hexagonal Ti [P6₃/mmc], Arᵢ center, ground-state configuration, Ar adjacent to 6 Ti
functional: r2SCAN
shortest Ar-Ti distance: 2.33 Å
distance of Ar from the nearest ideal Ti site: 2.05 Å

amorphous In-Ga-Zn-O (In:Ga:Zn = 2:3:1), hydroxyl's O at interstitial H (charge +1)
functional: r²SCAN with a full core hole
remark: such values missed their lab check; a learned potential made the glass; some sites aren't minima in HSE06; some sites include a lasting rearrangement of the glass
shift of the onset of the O K-edge absorption (relative to the same atom without the defect, mean over the 4 sites where it's bonded to 2 Ga): 1.72 eV
shift of the onset of the O K-edge absorption (relative to the same atom without the defect, mean over the 3 sites where it's bonded to 2 In and 1 Zn): 2.00 eV
shift of the onset of the O K-edge absorption (relative to the same atom without the defect, mean over the 6 sites where it's bonded to 3 In): 2.17 eV
shift of the onset of the O K-edge absorption (relative to the same atom without the defect, mean over the 9 sites where it's bonded to 1 In and 1 Ga): 1.91 eV
shift of the onset of the O K-edge absorption (relative to the same atom without the defect, mean over the 3 sites where it's bonded to 1 In and 2 Ga): 2.12 eV
shift of the onset of the O K-edge absorption (relative to the same atom without the defect, mean over the 4 sites where it's bonded to 1 In, 1 Ga and 1 Zn): 1.89 eV

4H-CSi [P6₃mc], F_{C}–Ge_{Si} pair, lowest-energy configuration for each charge state
functional: HSE06
remark: not checked against measurements
change in formation energy at a hydrostatic volume change of -1.5% (charge +3, Fermi level at the valence band top): 162 meV
change in formation energy at a hydrostatic volume change of +1.5% (charge +3, Fermi level at the valence band top): -162 meV
change in formation energy at -2% biaxial strain in the (001) plane (charge +3, Fermi level at the valence band top): 634 meV
change in formation energy at +2% biaxial strain in the (001) plane (charge +3, Fermi level at the valence band top): -195 meV
change in formation energy at -1% strain under uniaxial stress along [100] in the most favourable orientation (charge +3, Fermi level at the valence band top): 272 meV
change in formation energy at +1% strain under uniaxial stress along [100] in the most favourable orientation (charge +3, Fermi level at the valence band top): 5 meV

Si(100)-2×1 surface saturated with H–Si–Si–OH dimers, all oriented the same way within a row, C atom (in a molecule with no bond to the surface; bonded to H and 2 C; one of 4 alike) of intact adsorbed benzotriazole, coverage 0.85 × 10¹⁴ cm⁻²
functional: r²SCAN ΔSCF on r²SCAN+rVV10 geometries
remark: its lab check passed, but had no case like this; the surface is metastable, as it has a lower form
core-level C 1s binding energy (from the vacuum level of the adsorbate-free surface, calibrated to one measured line): 289.99 eV

the Si vacancy on Si-terminated MnP-type PdSi(001), ideal cut, lowest-energy termination
functional: RPBE
remark: not checked against measurements; its lowest form is 2 × Si vacancy plus Si adatom; a lower form of the defect may exist; may depend on the cell's size; may not be converged with the cell's size; this ideal face wouldn't be stable in equilibrium
effective formation energy (against the bulk, stoichiometric crystal at 300 °C): -1.94 eV

reaction Ni(CH2CHCH2)(Cp)* → Ni(CH2CHCH2)* + (Cp)* on Ni-terminated δ-Ni2Si(100) (axes b < a < c) precovered with 1.9 CH2CHCH2 per nm², in-plane cell area 1.05 nm²
functional: RPBE//rev-vdW-DF2
remark: the layer rearranges into a higher form than its reference, and a lower one may exist; it binds differently on the clean surface
energy of the transition state less that on the clean surface, both relative to the gas: 1.82 eV

bare TiN(100), one impact of a neutral 5 eV F atom, incident along the normal, aimed at a point 0.1 Å from the highest Ti atom, on a line that passes 0.10 Å from Ti 0.2 Å below the top and 0.10 Å from N 2.2 Å below the top, slab at 0 K, at the moment of the greatest force on the projectile
functional: PBEsol on r²SCAN geometries
remark: not checked against measurements; one trajectory, not a mean
potential energy (relative to the slab at rest and the projectile far away): 3.46 eV

product complex for the gas-phase ligand-exchange reaction WBr₅ + AlI₃ → WBr₄I + AlBrI₂, spin multiplicity 2
functional: ωB97X-D3(BJ)
Al-Br distance (bond that the reaction forms): 2.38 Å
Al-Br Mayer bond order (bond that the reaction forms): 0.75

cubic AlSc [Pm3̄m], Ag_{Al} center, rich limits from the elemental reference phases or the onset of spontaneous vacancy formation, neglecting secondary compound phases
functional: PBEsol on r²SCAN geometries
remark: not checked against measurements
solution energy (Sc-rich, Ag from bulk Ag): -0.56 eV
solution energy (Al-rich, Ag from bulk Ag): 0.38 eV

amorphous Al₂O₃ on (2̄01) β-Ga₂O₃, O atom (bonded to 3 Al at 1.73 to 2.15 Å; 4.5 Å from the defect's centre; 3.4 Å into the amorphous Al2O3 from the interface) at an O vacancy (charge 0; 2.6 Å into the amorphous Al2O3 from the interface) in a stack
functional: r²SCAN ΔSCF on HSE06 geometries
remark: atoms' shifts narrowly missed their lab check; one small model of the interface; the glass has partly ordered; includes this model's interface dipole
core-level O 1s binding-energy shift (relative to the mean line inside the β-Ga2O3 without the defect): -0.04 eV

F-43m AlP containing 7.6×10²⁰ cm⁻³ of Zn_Al defects (3.12% of Al sites), periodic neutral impurities, r2SCAN lattice of the undoped host, spin-orbit coupling neglected
functional: LAK on r²SCAN geometries
remark: the same calculation in HSE06 missed its lab check
optical effective mass of the holes: 0.691 m_e
unscreened plasma energy: 1.23 eV

Nb at the coincidence interface of Cu(111) with Si-terminated 3C-SiC(111), one solute atom per 0.72 nm², matched at 13:9 surface cells, rotated by 13.9°, SiC strained by -1.4% and -1.4%
functional: RPBE
remark: not checked against measurements; an idealized interface, with no sites tried inside the SiC
segregation energy from a substitutional site in bulk Cu (negative if bound) (most stable site): -1.14 eV

bulk solid phase of La₂O₃ [P-3m1], etch reaction 1/2 La2O3(s) + 3 Htfac(g) → La(tfac)3(g) + 1.5 H2O(g) (tfac = trifluoroacetylacetonate)
functional: r²SCAN+rVV10
overall reaction energy per atom removed: -0.49 eV

one Cs atom on free-standing monolayer 1T-HfSe2 with one Se vacancy in the upper face
functional: HSE06+rVV10 on r²SCAN+rVV10 geometries
remark: the same calculation in r2SCAN+rVV10 missed its lab check
binding energy (at its deepest site, against the free atom, positive if bound): 2.58 eV
energy relative to an adatom on the pristine sheet (at its deepest site): 0.22 eV

gas-phase dissociative ionization e⁻ + Te(NMe2)2 → Te(NMe2) + NMe2⁺ (rearranged) + 2 e⁻
functional: ωB97M-V//ωB97X-D3(BJ)
remark: not checked against measurements
thermochemical threshold energy at 0 K: 7.49 eV

SiMe3(NMe2) adsorbed on fluorinated rutile GeO2(110), with 5.6 terminal F and 5.6 bridging F per nm², coverage 0.93 per nm², intact
functional: rev-vdW-DF2//r²SCAN+rVV10
remark: not checked against measurements; the gap nearly closes, so it's sensitive to the cell and method; depends on the slab's thickness
adsorption energy (negative if bound): -0.98 eV

H/Ge(100)-(2×1) with H-Ge-Ge-H dimers, etch step (*Ge)Ge(OH)3 + H2O(g) → *GeH + Ge(OH)4(g) (H2O breaking the last Ge-Ge back bond; once the site has reacted with 2 H2O), simulation cell of 1.28 nm²
functional: HSE06-D3(BJ)//r²SCAN+rVV10
remark: r2SCAN+rVV10 missed its lab check on barriers; may include the relief of strain in an etched pit
reverse barrier (from the adsorbed products): 1.40 eV

amorphous In-Ga-Zn oxide (In:Ga:Zn = 2:1:1), In atom (neighbours O at 2.12, 2.15, 2.16, 2.17, 2.32 and 2.43 Å; nearest metal Ga at 3.02 Å; 4.3 Å from the defect) at an O vacancy holding one H (charge 0; as H on metal; the missing O was bonded to 3 In and 1 Zn; nearest metals In at 2.0 Å, In at 2.1 Å, In at 2.4 Å, Zn at 2.5 Å and Zn at 3.5 Å)
functional: HSE06 on r²SCAN geometries
remark: a learned potential made the glass; it may ionize in a larger cell; this form is never the stable one in HSE06
net s spin on the atom (in its PAW sphere): 0.005 electrons
net p spin on the atom (in its PAW sphere): 0.000 electrons
net d spin on the atom (in its PAW sphere): 0.000 electrons

near-interface oxygen vacancy in a-Al₂O₃/a-SiO₂, 6.1 Å into the amorphous SiO2 from interface 1, total charge 0, reaction: among the atoms of Si-Si + HF, a step that breaks F-H and forms Si-H and Si-F
functional: HSE06
remark: one path at one site in one model; a more direct path may be much lower; may include a change elsewhere in the stack; not checked against measurements
energy of the transition state relative to the neutral site alone and HF in the gas: -0.02 eV

gas-phase dissociation ScCp2H⁻ → ScCpH⁻ + Cp
functional: ωB97M-V//ωB97X-D3(BJ)
remark: not checked against measurements; a ground state's spin is unsure; spin-contaminated
dissociation energy at 0 K: 4.41 eV

additional silver atom in the amorphous Zr₂Al₂O₇ matrix, defect charge 0, energetically preferred site of each cell, arithmetic mean over cells
functional: r²SCAN+rVV10 on r²SCAN geometries
remark: not checked against measurements; a learned potential made the glass; charge or spin leaves the guest in some cells
solution energy (against bulk Ag): 2.81 eV
solution energy (against a free Ag atom): -0.36 eV

H atom transfer from adsorbed CH₃CH(CH₃)NH₂ to the Al-terminated NiAl(100) surface, leaving CH₃CH(CH₃)NH*
functional: RPBE//rev-vdW-DF2
activation barrier from the adsorbed reactant: 0.90 eV
energy of the transition state relative to the gas-phase reactant: 0.08 eV

hexagonal InN (P63mc) with Ge substituting for 6.25% of the In atoms (2.0×10²¹ cm⁻³), periodic neutral impurities, r2SCAN lattice of the undoped host, spin-orbit coupling neglected
functional: TASK on r²SCAN geometries
remark: not checked against measurements
computed band gap of the undoped host: 0.585 eV

Mn at the Rh(111)/TiN(111) coincidence interface with N-terminated TiN, minimum-energy site, areal solute density 1/1.00 nm⁻², commensurate 16:13 surface cells, θ = 13.9°, ε(TiN) = -0.4%, -0.4%
functional: r2SCAN
remark: an idealized interface, with no sites tried inside the TiN
shortest Mn-N distance from the solute: 2.13 Å
shortest Mn-Rh distance from the solute: 2.61 Å
Bader charge of the Mn solute: 1.07 e
Hirshfeld magnetic moment of the Mn solute: 3.83 μB
Voronoi volume of the Mn solute: 12.8 Å³

In_Zr defect 1.1 Å beneath the Si-terminated (021) surface of ZrSi₂, lattice parameters c < a < b, In relaxed off-site
functional: RPBE on rescaled rev-vdW-DF2 geometries
remark: the same calculation in rev-vdW-DF2 missed its lab check on pure metals
substitution energy (In taken from gaseous InH3 minus 3/2 H2, Zr returned to solid Zr): 0.91 eV

interstitial H near the interface of Si₃N₄ on the polar faces of GaN, depth 2.5 Å in GaN from interface 2 (N-polar (0001̄) GaN/Si₃N₄), q = +1: bonded to 1 N, q = -1: bonded to 2 Ga
functional: r2SCAN
remark: one site in one model; one charge is only metastable; the H stays a proton, with its electrons on the stack's own atoms; the same calculation in HSE06 missed its lab check
transition level above valence band of GaN (+1/0): 2.75 eV

amorphous gallium zinc oxide with an atomic Ga:Zn ratio of 1:2, O atom (bonded to 2 Ga and 1 Zn; 2.88 Å from the defect) at an O vacancy (charge +2; the missing O was bonded to 2 Ga and 2 Zn; nearest metals Zn at 2.1 Å, Ga at 2.5 Å, Ga at 2.6 Å, Ga at 2.6 Å and Zn at 2.7 Å)
functional: HSE06 on r²SCAN geometries
remark: such values missed their lab check; a learned potential made the glass
quadrupole coupling C_Q of ¹⁷O: 4.78 MHz

product adduct of the vapor-phase abstraction step NiCl₂ + GeH₃ → NiCl + GeH₃Cl, spin multiplicity 2
functional: ωB97M-V//ωB97X-D3(BJ)
remark: not checked against measurements
enthalpy at 298 K relative to the separated reactants: -159.9 kJ/mol

near-interface V_O for SiO₂ on the polar c-plane faces of 4H-SiC, 3.5 Å into the amorphous SiO2 from interface 1, the Si face, (0001), of 4H-SiC against SiO2, total charge 0, reaction: Si-Si + a free H atom → Si• + H-Si, or a bridge of H
functional: r2SCAN
remark: one path at one site in one model; the start is hardly a minimum; the reactants have a lower arrangement; the products have a lower arrangement; not checked against measurements
reaction energy (final less initial state): -2.03 eV

saddle point for the gas-phase Ni(CH₃)Cl + Al(CH₃)₃ → Ni(CH₃)₂ + Al(CH₃)₂Cl ligand-exchange reaction, reaction path with spin multiplicity 3, step 2 of 2
functional: ωB97X-D3(BJ)
Ni-Cl distance (bond that the reaction breaks): 4.05 Å
Ni-Cl Mayer bond order (bond that the reaction breaks): 0.00
Al-C distance (bond that the reaction breaks): 2.50 Å
Al-C Mayer bond order (bond that the reaction breaks): 0.30
Ni-C distance (bond that the reaction forms): 1.97 Å
Ni-C Mayer bond order (bond that the reaction forms): 0.91

WN [Pm-3m], interstitial Cl, Cl takes a site of N and pushes that atom out, under 1 bar of Cl2, if no compound forms
functional: RPBE on rescaled r²SCAN geometries
remark: not checked against measurements; the lowest interstitial has a host atom off its site, which may take a high barrier to reach; in the undisturbed crystal it would dissolve less, bind to vacancies much more strongly and perhaps move faster
log10 of the solubility in Cl atoms per host atom (100 °C): -53.5
log10 of the solubility in Cl atoms per host atom (400 °C): -31.5
log10 of the solubility in Cl atoms per host atom (800 °C): -21.3

layered hexagonal (held flat) GaN with Li on 12.5% of the cation sites and Si on 25% of the cation sites, stress-free, one quasi-random Ga30Si12Li6N48 cell
functional: HSE06 on r²SCAN+rVV10 geometries
remark: this method missed its lab check
computed band gap (counting any defect levels): 2.84 eV